Simulation summary

## free-standing slab model of the anatase (I41/amd) TiO2 (101) surface containing 6 cation layers, dopants in the second cation layer: 1 Ba for Ti and 1 O vacancy in a bare 2×1 cell of 39 Å²
r2SCAN+rVV10 results
remark: not checked against measurements
layer-resolved mean bond-vector change on doping, cation layer 1 from the dopant side: 0.81 angstrom
layer-resolved mean bond-vector change on doping, cation layer 2 from the dopant side: 0.78 angstrom
layer-resolved mean bond-vector change on doping, cation layer 3 from the dopant side: 0.07 angstrom
layer-resolved mean bond-vector change on doping, cation layer 4 from the dopant side: 0.02 angstrom
layer-resolved mean bond-vector change on doping, cation layer 5 from the dopant side: 0.01 angstrom
layer-resolved mean bond-vector change on doping, cation layer 6 from the dopant side: 0.01 angstrom

## M-phase (P21/c) ZrO2 (001) film with 6 layers of metal ions and vacuum on both sides, 2×1 cell, bare, doped with 1 N for O and 1 F for O per 54 Å² cell, dopants in the middle layers
r2SCAN+rVV10 results
remark: not checked against measurements
layer-resolved mean bond-vector change on doping, cation layer 1 from either surface, face-averaged: 0.01 angstrom
layer-resolved mean bond-vector change on doping, cation layer 2 from either surface, face-averaged: 0.04 angstrom
layer-resolved mean bond-vector change on doping, cation layer 3 from either surface, face-averaged: 0.09 angstrom

## substrate-free HfO2 film 6 cation layers thick, cut parallel to the (001) plane of the antipolar Pbca crystal, indexed to lattice parameters 10.0, 5.2 and 5.0 Å, clean slab, each 52 Å² surface cell containing 1 O vacancy and 2 La on outermost-layer Hf sites
r2SCAN+rVV10 results
remark: not checked against measurements
layer-resolved mean bond-vector change on doping, cation layer 1 from the dopant side: 0.58 angstrom
layer-resolved mean bond-vector change on doping, cation layer 2 from the dopant side: 0.17 angstrom
layer-resolved mean bond-vector change on doping, cation layer 3 from the dopant side: 0.06 angstrom
layer-resolved mean bond-vector change on doping, cation layer 4 from the dopant side: 0.03 angstrom
layer-resolved mean bond-vector change on doping, cation layer 5 from the dopant side: 0.02 angstrom
layer-resolved mean bond-vector change on doping, cation layer 6 from the dopant side: 0.01 angstrom

## M-phase (P21/c) HfO2 (-111) film with 6 layers of metal ions and vacuum on both sides, Sm-doped in the top cation layer, 2 Sm on Hf sites and 1 oxygen vacancy per 44 Å², unpassivated
r2SCAN+rVV10 results
remark: not checked against measurements
layer-resolved mean bond-vector change on doping, cation layer 1 from the dopant side: 0.50 angstrom
layer-resolved mean bond-vector change on doping, cation layer 2 from the dopant side: 0.08 angstrom
layer-resolved mean bond-vector change on doping, cation layer 3 from the dopant side: 0.02 angstrom
layer-resolved mean bond-vector change on doping, cation layer 4 from the dopant side: 0.01 angstrom
layer-resolved mean bond-vector change on doping, cation layer 5 from the dopant side: 0.01 angstrom
layer-resolved mean bond-vector change on doping, cation layer 6 from the dopant side: 0.01 angstrom

## a free-standing (-111) film of 6 cation layers cut from monoclinic (P21/c) ZrO2, with 2 H2O taken up on each face, doped with 1 Ti for Zr per 44 Å² cell, dopants in the second cation layer
r2SCAN+rVV10 results
remark: not checked against measurements
layer-resolved mean bond-vector change on doping, cation layer 1 from the dopant side: 0.04 angstrom
layer-resolved mean bond-vector change on doping, cation layer 2 from the dopant side: 0.08 angstrom
layer-resolved mean bond-vector change on doping, cation layer 3 from the dopant side: 0.03 angstrom
layer-resolved mean bond-vector change on doping, cation layer 4 from the dopant side: 0.01 angstrom
layer-resolved mean bond-vector change on doping, cation layer 5 from the dopant side: 0.01 angstrom
layer-resolved mean bond-vector change on doping, cation layer 6 from the dopant side: 0.00 angstrom

## unsupported 6-cation-layer (010) slab cleaved from ferroelectric o-Hf0.5Zr0.5O2 (Pca21), P along the c axis, layer-ordered Hf/Zr with one cation species per plane, (2×1) in-plane cell, bare surfaces, 1 Sr on Hf sites and 1 O vacancy per 53 Å², dopants at the film centre
r2SCAN+rVV10 results
remark: not checked against measurements; includes a lasting rearrangement of the host
layer-resolved mean bond-vector change on doping, cation layer 1 from either surface, face-averaged: 0.15 angstrom
layer-resolved mean bond-vector change on doping, cation layer 2 from either surface, face-averaged: 0.28 angstrom
layer-resolved mean bond-vector change on doping, cation layer 3 from either surface, face-averaged: 0.21 angstrom

## a free-standing (101) film of 6 cation layers cut from anatase (I41/amd) TiO2, 2×1 cell, bare, doped with 1 Be for Ti and 1 O vacancy per 39 Å² cell, dopants in the second cation layer
r2SCAN+rVV10 results
remark: not checked against measurements
layer-resolved mean bond-vector change on doping, cation layer 1 from the dopant side: 0.20 angstrom
layer-resolved mean bond-vector change on doping, cation layer 2 from the dopant side: 0.58 angstrom
layer-resolved mean bond-vector change on doping, cation layer 3 from the dopant side: 0.07 angstrom
layer-resolved mean bond-vector change on doping, cation layer 4 from the dopant side: 0.02 angstrom
layer-resolved mean bond-vector change on doping, cation layer 5 from the dopant side: 0.01 angstrom
layer-resolved mean bond-vector change on doping, cation layer 6 from the dopant side: 0.00 angstrom

## M-phase (P21/c) HfO2 (001) film with 6 layers of metal ions and vacuum on both sides, (2×1) surface supercell, unpassivated, 2 Y_Hf + 1 V_O per 53 Å², dopants in the central layers
r2SCAN+rVV10 results
remark: not checked against measurements; the doped film is only metastable
layer-resolved mean bond-vector change on doping, cation layer 1 from either surface, face-averaged: 0.05 angstrom
layer-resolved mean bond-vector change on doping, cation layer 2 from either surface, face-averaged: 0.10 angstrom
layer-resolved mean bond-vector change on doping, cation layer 3 from either surface, face-averaged: 0.28 angstrom

## freestanding (101)-oriented tetragonal Hf0.5Zr0.5O2 (P42/nmc) thin film with a thickness of 6 cation layers, indexed on a 3.6 × 3.6 × 5.2 Å cell, Hf and Zr in alternate planes, with 2 H2O taken up on each face, doped with 1 Ti for Hf per 45 Å² cell, dopants in the outermost cation layer at the face with the higher vacuum level before doping
r2SCAN+rVV10 results
remark: not checked against measurements; sensitive to the arrangement of H
mean change on doping in the bond vectors of cation layer 1, counted from the face with the higher vacuum level before doping: 0.13 angstrom
mean change on doping in the bond vectors of cation layer 2, counted from the face with the higher vacuum level before doping: 0.08 angstrom
mean change on doping in the bond vectors of cation layer 3, counted from the face with the higher vacuum level before doping: 0.03 angstrom
mean change on doping in the bond vectors of cation layer 4, counted from the face with the higher vacuum level before doping: 0.01 angstrom
mean change on doping in the bond vectors of cation layer 5, counted from the face with the higher vacuum level before doping: 0.01 angstrom
mean change on doping in the bond vectors of cation layer 6, counted from the face with the higher vacuum level before doping: 0.01 angstrom

## M-phase (P21/c) ZrO2 (001) film with 6 layers of metal ions and vacuum on both sides, 2×1 cell, bare, Ta–N codoped (1 Ta for Zr, 1 N for O) per 54 Å² cell, dopants in the middle layers
r2SCAN+rVV10 results
remark: not checked against measurements
layer-resolved mean bond-vector change on doping, cation layer 1 from either surface, face-averaged: 0.02 angstrom
layer-resolved mean bond-vector change on doping, cation layer 2 from either surface, face-averaged: 0.04 angstrom
layer-resolved mean bond-vector change on doping, cation layer 3 from either surface, face-averaged: 0.06 angstrom